Simulation summary

MgTiFe4 (F-43m, cubic) by r2SCAN+rVV10 (remark: doubtful) => formation energy -0.02 eV/atom
Ba2Ni3PtP8 (P-4m2, tetragonal) by DFT-r2SCAN => formation energy -0.77 eV/atom
V4AlSn (I422, tetragonal) by MS1 => formation energy 0.17 eV/atom
Fe2Ga3 (P-3m1, trigonal) by DFT (LDA) => formation energy -0.19 eV/atom
Zn3Mn3Se2Te4 (P3m1, trigonal) by DFT-HSE06 (remark: doubtful: it includes the strain energy of another functional's geometry) => formation energy -0.68 eV/atom
AgCuHgSnSe4 (Aem2, orthorhombic) by DFT-HSE06 (remark: doubtful: it includes the strain energy of another functional's geometry) => formation energy -0.29 eV/atom
ScAgO2 (P3m1, trigonal) by RPA@r2SCAN => formation energy -2.42 eV/atom
CsFeO2 (Fd-3m) by DFT-HSE06 (remark: not the ground state; doubtful: it includes the strain energy of another functional's geometry) => formation energy -1.65 eV/atom